Computed values

bulk crystalline GaF₃ (R-3c), etch reaction GaF3(s) + 2 CH3SH(g) → GaF(SCH3)2(g) + 2 HF(g) | HSE06-D3(BJ)//r2SCAN+rVV10 (remark: only r2SCAN+rVV10 has a lab check's verdict) | overall reaction energy per atom removed: 1.99 eV
reactant complex of the gas-phase insertion NbH3Cp2 + SiCl2 → NbH2(SiHCl2)Cp2, S = 0 | PW6B95-D3(BJ)//ωB97X-D3(BJ) (remark: not checked against measurements) | enthalpy at 298 K relative to the separated reactants: -89.9 kJ/mol
Ga-Zn-O in the amorphous phase (Ga:Zn at. ratio 1:1), Ga atom (bonded to 4 O; 3.35 Å from the defect) at an O vacancy holding two H (charge 0; as two H on metals; the missing O was bonded to 2 Ga and 1 Zn; nearest metals Ga at 1.8 Å, Zn at 2.0 Å, Zn at 3.0 Å, Zn at 3.1 Å and Ga at 3.2 Å) | HSE06 on r2SCAN geometries (remark: such values missed their lab check; a learned potential made the glass; includes a lasting rearrangement of the glass) | quadrupole coupling C_Q of ⁷¹Ga: -19.0 MHz
α-gallium mononitride, complex of substitutional manganese on the gallium site and a vacant gallium site, charge -3, spin 2, about Cs symmetry, nucleus: Ga with 4 N at 1.92 to 1.96 Å, 3.19 Å from the atom with the most spin, mean of 2 alike | DD-PBE0 on HSE06 geometries (remark: may be spin-contaminated) | quadrupole coupling eQVzz/h of ⁶⁹Ga: -7.59 MHz | net spin on the atom (in its Voronoi cell): 0.010 electrons
NH₃-facilitated reaction of water with SiHF₂-SiH₃ (a silicon cluster model) that breaks the Si–Si bond in aqueous solution, 3 additional explicit H₂O, etchant at 1 mol L⁻¹, associative reaction path | DLPNO-CCSD(T)/CBS//B3LYP-D4 plus ωB97M-V/SMD solvation (remark: this method missed its lab check) | Gibbs energy of the product complex relative to the separated reactants (25 °C): -131.5 kJ/mol
Si(100)-(2×1), with one H on each dimer atom, band of the symmetric Si-O stretch of O bonded to C and Si (mixed with the skeletal bend at CH bonded to two C; the lower in wavenumber of 2 such; one mode per cell) at the reacting site after the step Si-H* + SiPh(OMe)3 → Si-SiPh(OMe)2* + MeOH, 1.2 nm² cell | DFT (PBEsol) (remark: the product may have lower forms) | mean length of the stretching bonds: 1.654 Å
amorphous In-Ga-Zn oxide (In:Ga:Zn = 2:3:1), Ga atom (bonded to 5 O; to 6 O without the defect; 2.31 Å from the defect) at an O vacancy holding one H (charge -1; as H on metal; the missing O was bonded to 2 In and 2 Ga; nearest metals In at 1.6 Å, In at 2.1 Å, Ga at 2.2 Å, Ga at 2.3 Å and Zn at 3.4 Å) | DFT (r2SCAN) (remark: such values missed their lab check; a learned potential made the glass; metals trap two of the electrons, and in HSE06 such forms are almost never as stable as charge +1) | quadrupole coupling C_Q of ⁷¹Ga: 17.2 MHz | field-gradient asymmetry η: 0.43
transition state of the gas-phase ligand exchange Rh(C2H4)2(acac) + GeH4 → RhH(C2H4)2 + GeH3OC(CH3)(CHC(CH3)(O)), singlet path, step 1 of 2; acac: acetylacetonate | ωB97X-D3(BJ) | Ge-O distance (bond that the reaction forms): 3.03 Å | Ge-O Mayer bond order (bond that the reaction forms): 0.00
tetragonal strontium titanium trioxide (I4/mcm), substitutional iridium on the titanium site, charge +2, spin 3/2, about C1 symmetry, nucleus: O with 1 Ir at 1.89 Å, 1 Ti at 2.13 Å and 2 Sr at 2.72 to 2.76 Å, 1.89 Å from the atom with the most spin | r2SCAN on HSE06 geometries (remark: some of the distortion may be the host's own) | quadrupole coupling eQVzz/h of ¹⁷O: -4.87 MHz | net spin on the atom (in its Voronoi cell): 0.239 electrons
4H-SiC(0001), with one OH on each top Si atom, recoil ejection of C from the surface, outward normal impulse on the carbon atom, bound to the surface via 4 silicon neighbors and recessed 2.67 Å from the highest atom, 0.98 nm² simulation cell at 0 K | DFT (r2SCAN) (remark: not checked against measurements) | frozen-atom removal energy (to take neutral C far away with every atom frozen): 13.53 eV
ordered Hf₀.₅Zr₀.₅O₂ (Pc), complex of substitutional nitrogen on the oxygen site and substitutional titanium on the hafnium site, polar orthorhombic phase, Hf and Zr in alternate (001) planes, charge +3, on the O site with 2 Hf at 2.04 to 2.13 Å and 1 Zr at 2.17 Å, atom: N with 2 O at 1.45 Å, 1 Ti at 1.98 Å and 1 Hf at 2.35 Å, part of the defect | PBEsol ΔSCF on r2SCAN geometries (remark: such values missed their lab check) | core-level N 1s binding-energy shift (relative to N on O's site at charge -1): 6.13 eV
In-Ga-O in the amorphous phase (In:Ga at. ratio 2:1), In atom (with a share of the trapped electrons; neighbours O at 2.16, 2.19, 2.26, 2.29 and 2.35 Å; nearest metal In at 2.75 Å; 2.08 Å from the defect) at an O vacancy (charge 0; the missing O was bonded to 4 In; nearest metals In at 1.8 Å, In at 2.1 Å, In at 2.3 Å, In at 2.7 Å and Ga at 3.7 Å) | DFT (r2SCAN) (remark: a learned potential made the glass) | gain of s electrons in the atom's sphere (relative to the same atom without the defect): 0.10
aqueous-phase reaction SiF₃-OSi(OH)₃ + H2O (+ CH3COOH) breaking the Si-O bond (cluster model of SiO₂), 3 additional explicit H₂O, etchant at 1 mol L⁻¹, associative reaction path | ωB97M-V/SMD//B3LYP-D4 (remark: this method missed its lab check; a lower path may exist) | Gibbs energy barrier at 25 °C (largest rise from the reactants or any minimum reached first): 33.8 kJ/mol | log10 of the Eyring rate per bond in s⁻¹ (25 °C, 1 mol/L of etchant): 6.9 | log10 of the second-order Eyring rate constant per bond in L mol⁻¹ s⁻¹ (25 °C, dilute limit): 6.9
bare AlN(101̄0) surface, C atom (in C12H10Co2O6; bonded to O, C and 2 Co) of reacted dicobalt hexacarbonyl tert-butylacetylene (rearranged), surface coverage 0.59 nm⁻² | HSE06 ΔSCF on r2SCAN+rVV10 geometries (remark: its lab check passed, but had no case like this; other products may be lower; less sure, as electrons probably drifted into a level that the hole pulls down) | core-level C 1s binding energy (from the vacuum level of the adsorbate-free surface, calibrated to one measured line): 291.17 eV
Mo diffusion along the coincidence interface of Ru(0001) with O-terminated α-quartz SiO2(0001), matched at 13:4 surface cells, rotated by 13.9°, SiO2 strained by -0.9% and -0.9% | DFT (PBEsol) (remark: the same calculation in r2SCAN missed its lab check; an idealized interface; metastable, as the host can rebuild around the defect) | segregation energy from its most stable site in bulk Ru (negative if bound): -1.15 eV
elementary step AlH(CH₃)₂* → AlH(CH₃)* + CH₃* over the Al/Rh termination of RhAl(110) after deposition of 15.8 Al atoms per nm², surface cell area 1.01 nm² | harmonic transition-state theory on RPBE//rev-vdW-DF2 (remark: the surface itself rearranges; an adsorbed state may be short-lived) | log10 of the backward rate constant in s⁻¹ (300 °C, per site at unit coverages): 9.6
reaction Ta(NH3)Cp2* → Ta(NH2)Cp2* + H* on N-terminated ε-TaN(10-11) | optB88-vdW//rev-vdW-DF2 (remark: the same calculation in rev-vdW-DF2 missed its lab check) | activation barrier from the adsorbed reactant: 0.82 eV
amorphous In-Ga oxide (In:Ga = 3:1), O atom (bonded to 4 In; 2.81 Å from the defect) at interstitial H (charge +1; as a hydroxyl; nearest metals Ga at 2.4 Å, In at 2.6 Å, In at 2.7 Å, In at 2.8 Å and In at 3.1 Å) | DFT (r2SCAN) (remark: such values missed their lab check; a learned potential made the glass; the sign means little, as η is near 1) | quadrupole coupling C_Q of ¹⁷O: 1.80 MHz | field-gradient asymmetry η: 0.93
hydroxylated hexagonal La2O3(0001), with 10.0 OH per nm², C atom (bonded to H, O and 2 C) of intact adsorbed iPrOH, coverage 0.83 per nm² | PBEsol ΔSCF on r2SCAN+rVV10 geometries (remark: its lab check passed, but had no case like this; one of several forms of this termination; the surface is metastable, as it has a lower form; a little less sure, as it converged slowly) | core-level C 1s binding energy (from the vacuum level of the adsorbate-free surface, calibrated to one measured line): 290.80 eV
alpha-quartz silicon(IV) oxide (P3₂21), complex of substitutional zirconium on the silicon site and substitutional zirconium on the silicon site, total magnetic moment 1 μB for q = +1 and 0 μB for q = 0 | DFT (r2SCAN) (remark: it has rearranged away from the named sites; the pair isn't bound at some charges; this method missed its lab check) | transition level above valence band (+1/0): 0.01 eV | transition level below conduction band (+1/0): 6.60 eV
m-hafnium(IV) oxide, complex of substitutional magnesium on the hafnium site and interstitial hydrogen, total magnetic moment 0 μB for q = +1 and 1 μB for q = 0 | HISS (remark: one charge is never the lowest (negative U)) | mass-weighted displacement ΔQ between the charge states (+1/0): 4.62 amu^½ Å | largest displacement of an atom between the charge states (+1/0): 0.72 Å
gaseous MoCp(NH2)2, name: diamido(cyclopentadienyl)molybdenum | binary-encounter-Bethe (BEB) theory on G0W0 levels//ωB97X-D3(BJ) (remark: not checked against measurements; a ground state's spin is unsure) | peak total electron-impact ionization cross section: 25.1 Å² | electron energy at the peak of the ionization cross section: 70 eV
elemental tantalum (Im3̄m), Bi solute | DFT (r2SCAN) (remark: this method missed its lab check on differences between solutes) | equilibrium activation energy of diffusion by vacancies, from its most stable site: 3.73 eV
reaction of SiClI₂CH₃ with HI to form SiClI₃ and CH₄ in the gas phase | ωB97M-V//ωB97X-D3(BJ) | reaction enthalpy at 298 K: -51.9 kJ/mol | Gibbs energy of reaction at 100 °C and 1 bar: -44.6 kJ/mol | Gibbs energy of reaction at 200 °C and 1 bar: -41.9 kJ/mol | Gibbs energy of reaction at 300 °C and 1 bar: -39.0 kJ/mol | Gibbs energy of reaction at 400 °C and 1 bar: -35.8 kJ/mol